[revPBE0] Cu2ZnSiS4 (space group Pc), -1.5% uniaxial strain along [100]: theoretical band gap = 3.92 eV [experiment: unstrained Cu2ZnSiS4 (β): optical gap 3.2 eV (powder, approximate, absorption edge of α/β mixture, diffuse reflectance)]
[PBEsol] AuCu4NiSn2 (space group Amm2): lattice parameter a = 4.304 Å, unit-cell edge length b = 5.607 Å, c lattice constant = 9.589 Å, D_calc = 10.72 g/cm³, average nearest-neighbor distance = 2.618 Å
[revTPSS] TiCoCuAl (space group F-43m): mean atomic volume = 12.6 Å3/atom
[rev-vdW-DF2] CuH₄WNTe₄ (space group I4̄, #82) (remark: doubtful): electron effective mass = 0.75 m_e